compound; case; theory; remark; result
gaseous GeMe2F; name: fluorodimethylgermanium; binary-encounter-Bethe (BEB) theory on Hartree-Fock orbitals with an ωB97M-V threshold; not checked against measurements; "electron-impact ionization rate coefficient (Maxwellian electrons, kT = 2 eV) 3.1e-16 m³/s; electron-impact ionization rate coefficient (Maxwellian electrons, kT = 3 eV) 2e-15 m³/s; electron-impact ionization rate coefficient (Maxwellian electrons, kT = 5 eV) 1.2e-14 m³/s; electron-impact ionization rate coefficient (Maxwellian electrons, kT = 10 eV) 6.3e-14 m³/s"
CH2CHCHCH2O* dissociation to CH2CHCCH2O* + H* at the (10-15) surface of ruthenium; -; rev-vdW-DF2; -; "C-H distance in the transition state (breaking bond) 1.58 Å; magnitude of the transition state's imaginary frequency (rigid slab) 576 cm-1; net Bader charge on the adsorbate in the transition state -0.99 e; zero-point correction to the forward barrier -0.20 eV"
adsorbed SiF2 on amorphous HfO2 at an OH coverage of 6.7 groups per nm²; coverage 0.84 per nm², intact; r2SCAN+rVV10; one small patch, and a learned potential made the glass; "net Bader charge on the adsorbate -0.01 e; vacuum level shift on adsorption 0.85 eV"
SiO2 on (001) silicon; "Si atom (bonded to 3 O at 1.62 to 1.63 Å and 1 Si at 2.40 Å; 1.3 Å from the defect's centre; 2.4 Å into the amorphous SiO2 from the interface) at an O vacancy (charge 0; 1.4 Å into the amorphous SiO2 from the interface) in a stack"; HSE06 ΔSCF; "atoms' shifts narrowly missed their lab check; one small model of the interface; the frozen core made Si's shifts 12% too large in test molecules"; core-level Si 2p binding-energy shift (relative to the same atom without the defect) -0.85 eV